Computed values

clean Ru(0001) surface, surface Ru atom (bonded to 9 Ru, and to N of the adsorbate; 0.1 Å above the adsorbate-free surface's top heavy atom; one of 4 alike) beside intact adsorbed Mo(NtBu)2(NMe2)2, surface concentration Γ = 0.63 nm⁻² by r2SCAN ΔSCF on r2SCAN+rVV10 geometries (remark: its lab check passed, but had no case like this; partly dissociated, with a bond stretched by over 18%) → Ru 3d5/2 core-level binding energy (CLBE, Fermi-level reference, aligned to one measured peak) 279.74 eV, Ru 3d5/2 binding energy shift relative to the substrate peak -0.25 eV, Ru 3d5/2 CLS in the initial-state approximation, relative to the substrate peak -0.16 eV, Ru 3d5/2 final-state shift vs. the substrate line -0.09 eV